Calculated properties

Formula; Space group; System; Functional; Remark; Result
(101)-oriented alpha-cristobalite SiO2 with 4.9 Q3 Si-OH surface sites per nm²; -; "band of the rock of CH3 bonded to C (mixed with the rock of CH2 bonded to C and O; the highest in wavenumber of 3 such; 3 modes per cell) at the reacting site after the step O-H* + Hf(OEt)4 → O-Hf(OEt)3* + EtOH, cell area 1.6 nm²"; DFT-PBEsol; "not checked against measurements; the product may have lower forms; rough, from few k-points"; infrared intensity (per cell, summed over both in-plane directions) 290 km/mol
clean Si(001) 2×1; -; reaction GeH3CH3(g) → GeH2CH3* + H* (dissociative adsorption) at facing atoms of two dimer rows (bare Si and bare Si), 2.36 nm² surface cell; r2SCAN+rVV10; -; zero-point correction to the adsorption energy before reaction 0.02 eV
β-Si3N4(0001) with 6.0 NH2 and 6.0 NH per nm²; -; band of the scissor of NH2 bonded to Si (6 modes per cell) at the reacting site before the step N-H* + HfBr4 → N-HfBr3* + HBr, 1.5 nm² cell; r2SCAN+rVV10; such values missed their lab check in r2SCAN+rVV10; "harmonic wavenumber (intensity-weighted mean) 1534 cm-1; harmonic wavenumber with D in place of H 1153 cm-1"
zinc-blende ZnS(110) surface with one H2S for every top-layer Zn, a third of them dissociated into SH and H; -; "C atom (in C2H5Zn; bonded to 3 H and C) of the adsorbed product of the step S-H* + ZnEt2 → S-ZnEt* + C2H6, at a coverage of 0.82/nm²"; HSE06 ΔSCF on r2SCAN+rVV10 geometries; "not checked against measurements; the surface is metastable, as it has a lower form; the product may have lower forms"; core-level C 1s binding-energy shift (relative to C bonded to 3 H and C in gaseous ZnEt2) -1.61 eV
gas-phase dissociative electron attachment e⁻ + YCl2(NMe2) → YCl(NMe2)⁻ + Cl; -; -; B2GP-PLYP-D3(BJ)//ωB97X-D3(BJ); not checked against measurements; thermochemical threshold energy at 0 K 4.35 eV
bare GaP(110); -; etch step CH2F2(g) → CH2F (on 1 P) + F (on 1 Ga) (CH2F2 breaking its C-F bond), 1.25 nm² cell; ωB97M-V//r2SCAN+rVV10; not checked against measurements; "adsorption energy before reaction (negative if bound) -0.42 eV; reaction energy (from the separated reactants to the product) -1.27 eV"
alpha-Al2O3; -; pair made of a Ga-for-Al substitution and an O vacancy, spin-1/2 center with charge +1 and roughly C1 symmetry; r2SCAN on HSE06 geometries; this charge is never the stable one; "net spin on all the Al atoms 0.30 electrons; net spin on all the Ga atoms 0.32 electrons; net spin on all the O atoms 0.38 electrons"
reaction RhO(Cp)* → Rh(Cp)* + O* on Rh(100); -; -; harmonic transition-state theory on RPBE//rev-vdW-DF2; the barrier may be far too high, as the path may not begin at the reactant's lowest pose; log10 of the backward rate constant in s⁻¹ (300 °C, per site at unit coverages) 0.6
monoclinic HfO2; P21/c; pair made of a La-for-Hf substitution and a W-for-Hf substitution, q = +1; DFT-r2SCAN; such values missed their lab check; "initial-state O 1s binding-energy shift from the perfect crystal (one atom 1.3 Å from the defect's centre) 0.91 eV; initial-state O 1s binding-energy shift from the perfect crystal (one atom 1.4 Å from the defect's centre) 1.27 eV; initial-state O 1s binding-energy shift from the perfect crystal (one atom 2.4 Å from the defect's centre) 1.44 eV; initial-state O 1s binding-energy shift from the perfect crystal (one atom 2.6 Å from the defect's centre) 0.33 eV; initial-state O 1s binding-energy shift from the perfect crystal (one atom 2.7 Å from the defect's centre) -0.23 eV; initial-state O 1s binding-energy shift from the perfect crystal (one atom 2.8 Å from the defect's centre) 0.07 eV"
Si dangling bond with two N and one O back bonds near the Si(001)/Si2N2O interface; -; 3.4 Å into the amorphous Si2N2O from interface 2, total charge 0, reaction: Si• + HF → Si-F + H; LC-ωPBE; "one path at one site in one model; the released atom ends up bonded, not free; an end point may not be fully relaxed; the path dips below its start; the reactants have a lower arrangement; not checked against measurements"; reaction energy (final less initial state) -1.10 eV
the aqueous cleavage of the In-N bond of In(OH)2(H2O)-NHIn(OH)2(H2O) (a cluster model of InN) by HF2⁻; -; 3 further explicit waters, etchant at 1 mol/L, a path on which the metal first binds the new group; ωB97M-V/SMD//B3LYP-D4; "this method missed its lab check; the metal has fewer neighbors than in many solids, so may react far more easily than its film; the metal may hold too few waters; ωB97M-V's barriers on metals are below measured ones; forms with a further bridge, which can be much lower, were left out"; "gas-phase electronic part of the Gibbs energy barrier at 25 °C 85.0 kJ/mol; continuum solvation part of the Gibbs energy barrier at 25 °C -13.0 kJ/mol; zero-point part of the Gibbs energy barrier at 25 °C -10.4 kJ/mol; thermal enthalpy part of the Gibbs energy barrier at 25 °C 0.9 kJ/mol; entropic (-TΔS) part of the Gibbs energy barrier at 25 °C -1.9 kJ/mol"
polar-oriented Al0.25Ga0.75N with SiO2 overlayers; -; "Ga dangling bond (backed by three N) with added F (charge 0; 0.2 Å into the Al0.25Ga0.75N from the interface at the metal face (0001) of Al0.25Ga0.75N; nearest its centre are F at 1.0 Å, Ga at 1.0 Å and N at 2.0 Å) in a stack"; PBEsol on HSE06 geometries; "atoms' shifts narrowly missed their lab check; one small model of the interface"; "initial-state Ga 2p binding-energy shift caused by the defect (one atom 1.0 Å from the defect's centre) 0.76 eV; initial-state N 1s binding-energy shift caused by the defect (one atom 2.0 Å from the defect's centre) 0.05 eV; initial-state N 1s binding-energy shift caused by the defect (one atom 2.1 Å from the defect's centre) 0.00 eV; initial-state Ga 2p binding-energy shift caused by the defect (one atom 2.4 Å from the defect's centre) -0.23 eV; initial-state Al 2p binding-energy shift caused by the defect (one atom 2.5 Å from the defect's centre) 0.12 eV; initial-state N 1s binding-energy shift caused by the defect (one atom 2.8 Å from the defect's centre) 0.46 eV"
first intermediate in Mo–O bond rupture by aqueous H2PO4⁻ attack on a MoO2(OH)–OMoO2OH cluster representing MoO3; -; "3 further explicit waters, etchant at 1 mol/L, a path on which the metal first binds the new group; at this point: with the bond whole and a new group other than water on the metal"; ωB97M-V/SMD//B3LYP-D4; -; "Mo-O Wiberg bond order (bond to the leaving group) 0.77; intrinsic atomic orbital charge on the central Mo 1.92 e; intrinsic atomic orbital charge on the leaving O -0.81 e"
single As vacancy near where Al2O3 meets the Ga-terminated (001) face of GaAs; -; 1.7 Å into GaAs from interface 1 (cation-terminated top (001) face of GaAs, in contact with Al2O3); TASK; "one site in one model; shallow levels aren't counted; the defect moves or rebonds away from this site; includes a wider rearrangement of the stack; a lower state of another sort isn't counted"; "stable charge with the Fermi level at the VBM of GaAs 1 e; stable charge with the Fermi level at the CBM of GaAs -3 e"
decomposition of chemisorbed or physisorbed SiICH2CHCH2 to surface-bound SiCH2CHCH2 and I on Co/Si-terminated CoSi2(110); -; -; r2SCAN+rVV10//rev-vdW-DF2; "the same calculation in rev-vdW-DF2 missed its lab check; the surface itself rearranges"; activation barrier from the adsorbed reactant 0.42 eV
a-InGaO (In:Ga = 2:1); -; "O atom (bonded to 3 In and 1 Ga; 3.20 Å from the defect) at interstitial H (charge -1; as H on metal; nearest metals In at 2.0 Å, In at 2.0 Å, Ga at 3.0 Å, Ga at 3.2 Å and In at 3.5 Å)"; HSE06 on r2SCAN geometries; "such values missed their lab check; a learned potential made the glass; usually not the lowest form at this charge; includes a lasting rearrangement of the glass"; quadrupole coupling C_Q of ¹⁷O 2.44 MHz
amorphous In-Zn oxide (In:Zn = 5:1); -; "O atom (bonded to 3 In; to 4 In without the defect; 2.88 Å from the defect) at an O vacancy holding two H (charge 0; as two H on metals; the missing O was bonded to 2 In and 1 Zn; nearest metals Zn at 2.0 Å, In at 2.2 Å, In at 2.5 Å, Zn at 2.7 Å and In at 3.5 Å)"; DFT-r2SCAN; "such values missed their lab check; a learned potential made the glass; includes a lasting rearrangement of the glass"; "quadrupole coupling C_Q of ¹⁷O 3.03 MHz; field-gradient asymmetry η 0.46"
a-InGaZnO (In:Ga:Zn = 5:1:6); -; O atom (bonded to 1 In, 1 Ga and 1 Zn at 1.85 to 2.12 Å), defect-free quenched configuration #5; DFT-r2SCAN; "such values missed their lab check; a learned potential made the glass; the sign means little, as η is near 1"; "quadrupole coupling C_Q of ¹⁷O 4.67 MHz; field-gradient asymmetry η 0.98"
adsorbate-free Mo (110) facet; -; "surface Mo atom (bonded to 10 Mo, and to Cl of the adsorbate; level with the adsorbate-free surface's top heavy atom; one of 3 alike) beside reacted SiH3Cl (split into SiH2 (on Mo), H (on Mo) and Cl (on Mo)), at a coverage of 0.89/nm²"; r2SCAN on r2SCAN+rVV10 geometries; other products may be lower; "Bader charge of Mo (ground state) 0.10 e; Bader charge of Mo (with the core hole, counting its charge) -0.32 e"
clean GaAs (111)B substrate with the (2×2) surface structure; -; reaction Sb(CH3)3(g) → Sb(CH3)2* + CH3* (dissociative adsorption) at two atoms of one trimer (bare As and bare As), 1.66 nm² surface cell; r2SCAN+rVV10; not checked against measurements; "adsorption energy before reaction (negative if bound) -0.54 eV; reaction energy (from the separated reactants to the product, at the best site found) -0.60 eV"
monoclinic ZrO2; P21/c; pair made of a Ca-for-Zr substitution and an O vacancy, charge 0, on the O site with 3 Zr at 2.05 to 2.16 Å, atom: Ca with 6 O at 2.20 to 2.34 Å, part of the defect; r2SCAN ΔSCF; such values missed their lab check, which had only other elements; "core-level Ca 2p binding-energy shift (relative to Ca on Zr's site at charge -2) 0.90 eV; initial-state part of the Ca 2p shift (relative to Ca on Zr's site at charge -2) 0.95 eV; final-state (screening) part of the Ca 2p shift (relative to Ca on Zr's site at charge -2) -0.05 eV"
the aqueous cleavage of the Si-O bond of Si(CH3)(OH)2-OSiH3 (a cluster model of a low-k organosilicate) by acid hydrolysis with H3O⁺; -; 4 further explicit waters, etchant at 1 mol/L, associative path; LC-ωPBE-D3(BJ)/SMD//B3LYP-D4; "this method missed its lab check; in ωB97M-V/SMD it lies below a neighboring minimum, so is no barrier from that side; probably too high, as the hydronium must stay beside the bond"; Gibbs energy of the first transition state relative to the separated reactants (Si-O forms and 2 H transfers, 25 °C) 78.2 kJ/mol
interstitial N at the coincidence interface of C54 TiSi2(001) with two sheets of graphene; -; one solute atom per 0.59 nm², matched at 1:4 surface cells, rotated by 0.1°, graphene strained by -2.8% and -3.4%, with a the shortest axis and c the longest; RPBE+D4; "the same calculation in r2SCAN missed its lab check; an idealized interface, with no sites tried inside the graphene; may depend strongly on the coverage; the fracture surfaces are metastable"; Rice-Wang change in the work of separation per solute atom (negative if embrittling) (solute on the TiSi2 fracture surface) -0.73 eV
beta-Ga2O3; -; Se-for-O substitution, O site in a shell of 3 Ga, mean radius 1.91 Å, charge states +4 and +3 with net moments of 0 μB and 1 μB respectively, the +4 state being metastable; DFT-HSE06; "it has rearranged away from the named sites; one charge is never the lowest (negative U); an unsure charge correction; such values missed their lab check"; "relaxation energy (charge +4, from the geometry of charge +3) 2.31 eV; Huang Rhys factor (charge +4, from the geometry of charge +3) 46; effective phonon energy (charge +4, along the +4/+3 configuration coordinate) 47 meV; relaxation energy (charge +3, from the geometry of charge +4) 2.05 eV; Huang Rhys factor (charge +3, from the geometry of charge +4) 74; effective phonon energy (charge +3, along the +4/+3 configuration coordinate) 25 meV"